Computed values

- ScGeTe$_{3}$ (space group R$\bar{3}$, no. 148), carriers: electrons: HSE06 hybrid DFT m$_{e}$* (HSE06, lightest direction) 0.43 m₀, assured electron DOS mass m$_{de}$ calculated with the HSE06 hybrid functional 2.94 m₀, electron complexity factor (HSE06) 9.6, assured electron Fermi-surface complexity factor N$_{v}$*K* at the HSE06 level 9.6, minimum same-k energy spacing from the lowest conduction band to the next near the conduction band minimum in HSE06 0.77 eV, minimum direct CB1–CB2 splitting near the CBM (HSE06, up to 5 eV) 0.77 eV
- Ba$_{4}$In$_{8}$AsP$_{7}$ (space group P3m1, no. 156), start: r²SCAN, carriers: holes: G0W0@r2SCAN, with spin-orbit coupling where it matters, at 300 K DOS mass of holes m$_{dh}$ from G0W0 quasiparticle bands 0.25 m₀
- HgZnTe$_{2}$ (space group R3m, no. 160), temperature: 600, bands: hse06, carriers: holes, doping: 19: strained cells' levels (r2SCAN, without spin-orbit coupling) valence-band deformation potential 2.9 eV
- Co$_{3}$Si$_{8}$ (space group Pm$\bar{3}$m, no. 221): r2SCAN meta-GGA shear modulus 81 GPa, Young's modulus 208 GPa
- La$_{2}$ThSi$_{6}$CN$_{10}$ (space group Cmm2, no. 35): r2SCAN meta-GGA magnetic moment per atom 0.00 μB per atom
- TiNbTe$_{4}$ (space group P2/m, no. 10): r2SCAN+D4 bulk elastic modulus 30 GPa
- Al2CrO6 (space group P42/mnm), no spin: r2SCAN meta-GGA enthalpy of formation -2.42 eV atom⁻¹
- Os$_{2}$AgB$_{3}$ (space group P$\bar{3}$m1, no. 164): r2SCAN+rVV10 magnetic moment per atom 0.00 μB per atom
- Li6ScGaN4 (space group I213): r2SCAN meta-GGA shear modulus 76 GPa, Young's modulus 184 GPa
- Heusler Ni$_{2}$ZrAl: r2SCAN meta-GGA minimum over directions of the r2SCAN phonon-limited resistivity ρ at 300 K 57.58 micro-ohm cm, ratio of the largest to the smallest principal resistivity calculated with r2SCAN 1.00, phonon contribution to the resistivity at 77 K (Ziman formula, r2SCAN meta-GGA) 12.10 micro-ohm cm, r2SCAN phonon-limited TCR at 300 K 0.345 % per K, Drude mean free time of electrons at 300 K from the r2SCAN functional 4.1 fs, unscreened plasma frequency ω$_{p}$ from the r²SCAN functional 4.53 eV
- Ti$_{2}$Sn$_{6}$Ge$_{2}$O$_{5}$ (space group P2$_{1}$, no. 4): r2SCAN meta-GGA enthalpy of formation -1.40 eV atom⁻¹
- Lu2GaSi (space group Amm2): r2SCAN meta-GGA volumetric mass density 8.89 g/cm³, E$_{compound}$ − E$_{competing}$ phases -19 meV per atom, cohesive energy 4.83 eV atom⁻¹, DOS at the Fermi level 0.51 per eV per atom
- WMo7O24 (space group R3): r2SCAN+U shear modulus 27 GPa, Young's modulus 64 GPa
- Li$_{2}$Ir (space group P6/mmm, no. 191): r2SCAN+rVV10 bulk elastic modulus 91 GPa
- RbInSn3Ge2 (space group Cmc21), temperature: 300: Boltzmann equation in PET-MAD, on a structure that the potential relaxed and DFT didn't average phonon broadening relative to mode frequency at 300 K from the BTE with a machine-learning force field 1.07 %, coherence fraction κ$_{C}$/κ$_{L}$ at 300 K (MLIP, BTE) 3.42 %, proportion of heat-carrying phonon scattering due to 4-phonon interactions at 300 K (Peierls-Boltzmann equation, machine-learning force field) 8.3 %, phonon MFP at 50% of cumulative κ$_{L}$ at 300 K from the Boltzmann transport equation with an MLIP 40.2 nm
- PbBi$_{2}$Te$_{4}$ (space group R$\bar{3}$m, no. 166): HSE06+D3 mean atomic volume 32.9 A^3/atom
- NaSmRhTaO$_{6}$ (space group P2$_{1}$/m, no. 11): r2SCAN meta-GGA (remark: 4f moments left out) magnetic moment per atom 0.00 μB per atom
- CdGa$_{2}$GeSb$_{4}$ (space group I$\bar{4}$, no. 82): r2SCAN+rVV10 magnetic moment per atom 0.00 μB per atom
- cubic perovskite KBiO$_{3}$: r2SCAN meta-GGA enthalpy of formation -1.22 eV atom⁻¹
- Os$_{4}$AlSi$_{3}$ (space group P4/mmm, no. 123): DFT (PBEsol) magnetic moment per atom 0.00 μB per atom
- BaLa$_{2}$CoS$_{5}$ (space group I4/mcm, no. 140): r2SCAN meta-GGA thermal-conductivity-weighted median phonon mean free path at 300 K from r2SCAN BTE calculations 18.7 nm, four-phonon scattering rate of heat-carrying phonons normalized to their total rate at 300 K (Boltzmann equation, r2SCAN functional) 8.0 %
- Hf$_{3}$Al$_{4}$C$_{6}$ (space group R$\bar{3}$m, no. 166): r2SCAN meta-GGA enthalpy of formation -0.61 eV atom⁻¹
- NaTaO3 (space group R-3c), wavelength: 193: HSE06 with independent particles, at long wavelengths HSE06 independent-particle refractive index in the long-wavelength limit 2.01, HSE06 independent-particle birefringence in the long-wavelength limit 0.003
- NaBiFeTaO$_{6}$ (space group R3, no. 146): derived from displacements and Berry phases for the dielectric response (r2SCAN+U) average polar-mode frequency ⟨ω⟩ 138 cm^-1